| formula | space group | system | method | remark | formation energy E_f [eV] |
|---|---|---|---|---|---|
| Co5Ni2Ga | Amm2 | neutral Co-on-Ni antisite (site 1 of 2), 32-atom cell, from the pure elements | SOGGA11 | doubtful: it includes the strain energy of another functional's geometry | 0.12 |
| W3MoSe4Te4 | P-6m2 | neutral Se-on-Mo antisite, 48-atom cell, from the pure elements | HSE06 | doubtful: it includes the strain energy of another functional's geometry | 5.00 |
| AuKPRb | Amm2 | neutral K_i, 32 atoms per supercell, pure elements as reference | PBEsol | doubtful | 1.97 |
| Fe3Ge2Mn3 | P-6m2 | neutral B_i, 24 atoms per supercell, pure elements as reference | HSE06 | doubtful: it includes the strain energy of another functional's geometry | 1.03 |
| ordered Mg0.5Cd0.5S0.5Te0.5 | Pmm2 | neutral V_S, 32 atoms per supercell, pure elements as reference | HSE06 | - | 3.59 |
| Cu3Mg2Pd3 | Pmmm | neutral Cu_Mg, 32 atoms per supercell, pure elements as reference | r²SCAN+D3(BJ)-ATM | - | 1.21 |
| RbScF2Cl2 | P4/mmm | neutral Rb vacancy, 24-atom cell, from the pure elements | HSE06 | doubtful: it includes the strain energy of another functional's geometry | 6.15 |
| Pt8Sr3Zn | Cm | neutral V_Pt (site 1 of 4), 36 atoms per supercell, pure elements as reference | r²SCAN | doubtful: a reported test of magnetic order or of stability may not show what is said of it | 1.35 |
| TlZnCl3 | C2/m | neutral Zn vacancy, 30-atom cell, from the pure elements | PBEsol | - | 4.49 |
| In3Ga3P5As | P3m1 | neutral P-on-Ga antisite (site 2 of 3), 36-atom cell, from the pure elements | LDA | doubtful: it includes the strain energy of another functional's geometry | 2.30 |
| ordered TaSnS3.5Se0.5 | P3m1 | neutral Ta_Sn (site 2 of 2), 48 atoms per supercell, pure elements as reference | HSE06+D3(BJ) | doubtful: it includes the strain energy of another functional's geometry | -1.04 |
| In2SnTe | I-42d | neutral V_In, 32 atoms per supercell, pure elements as reference | PBEsol | doubtful | 1.12 |